low-cristobalite SiO2(101) with 4.9 single silanol groups per square nanometre, reaction O-W(NtBu)2(NMe2)* + O3 → O-W(NtBu)2(NMeCH2-OOOH)* (oxidant's insertion; following O-H* + W(NtBu)2(NMe2)2 → O-W(NtBu)2(NMe2)* + HNMe2; the grafted W is bonded to one O of the surface), 1.63 nm² cell by transition-state theory on HSE06-D3(BJ)//r2SCAN+rVV10 (remark: not checked against measurements; a higher saddle may lie on the way; a lower path may exist; one determinant describes ozone poorly) => log10 of the rate of crossing the barrier in s⁻¹ (from the gas at 1 Torr, per free site, 100 °C) 2.2, log10 of the rate of crossing the barrier in s⁻¹ (from the gas at 1 Torr, per free site, 200 °C) 2.1, log10 of the rate of crossing the barrier in s⁻¹ (from the gas at 1 Torr, per free site, 300 °C) 2.0, log10 of the rate of crossing the barrier in s⁻¹ (from the gas at 1 Torr, per free site, 400 °C) 2.0
Ge(110), with one H on each top Ge atom, etch step (*Ge)(*GeH)2Ge• + BCl3(g) → (*Ge)(*GeH)2GeCl + BCl2(g) (the dangling bond taking Cl from BCl3), 1.36 nm² cell by transition-state theory on r2SCAN+rVV10 (remark: this method missed its lab check on barriers; semilocal DFT tends to lower or remove radicals' barriers; the products lie above the transition state) => log10 of the rate of crossing the barrier in s⁻¹ (from the gas at 1 Torr, per free site, 25 °C) -14.4, log10 of the rate of crossing the barrier in s⁻¹ (from the gas at 1 Torr, per free site, 250 °C) -7.2, log10 of the rate of crossing the barrier in s⁻¹ (from the gas at 1 Torr, per free site, 600 °C) -3.1, log10 of the rate constant of crossing the barrier in s⁻¹ (from the adsorbed state, 25 °C) -8.3, log10 of the rate constant of crossing the barrier in s⁻¹ (from the adsorbed state, 250 °C) 0.8, log10 of the rate constant of crossing the barrier in s⁻¹ (from the adsorbed state, 600 °C) 5.6